Calculated properties

Task: estimate the r2SCAN with HSE06's shift result for amorphous germanium-arsenic-selenium (11 at.% Ge, 11 at.% As and 78 at.% Se) (remark: a learned potential made the glass).
Answer: refractive index n at λ = 1550 nm 2.551

Task: estimate the r2SCAN with HSE06's shift result for amorphous silicon-arsenic-selenium (19 at.% Si, 15 at.% As and 66 at.% Se) (remark: a learned potential made the glass).
Answer: refractive index n at λ = 1550 nm 2.353